DFT results

SnBeAg2Se4 (space group I-4); r2SCAN+rVV10; bulk modulus 59 GPa
Cu2PtI3 (space group Imm2); r2SCAN; bulk modulus 49 GPa
Hf4Ba6O13 (space group P4/mmm); r2SCAN; bulk modulus 116 GPa
ZrRhCuS4 (space group P4_122); r2SCAN; bulk modulus 103 GPa
Cs2AuTl2In4 (space group I4/mmm); r2SCAN+rVV10; bulk modulus 21 GPa
Pt2Ni2B (space group P6_3/mmc); r2SCAN; bulk modulus 245 GPa
ZrSn2O6 (space group P-31m); r2SCAN; bulk modulus 202 GPa
Bi2Ta4Hf2Na (space group I4/mmm); r2SCAN; bulk modulus 73 GPa
CsBa2SrCN5F4 (space group Cmme); r2SCAN+rVV10; bulk modulus 48 GPa
LaCaAsTe (space group R3m); r2SCAN+rVV10; bulk modulus 53 GPa
cotunnite-type SnCl2 (space group Pnma); r2SCAN+rVV10; bulk modulus 21 GPa [experiment: bulk modulus = 31 GPa]
Hf6Pd16Ga7 (space group Fm-3m); r2SCAN; bulk modulus 171 GPa
MgBi2YNaI12 (space group P312); r2SCAN; bulk modulus 8 GPa
Na5TlCo2Hf2V6O24 (space group C2); r2SCAN; bulk modulus 78 GPa
MoWTi2C4 (space group P6_3mc); r2SCAN; bulk modulus 323 GPa
AgIr2P2Cl (space group I4/mmm); r2SCAN; bulk modulus 92 GPa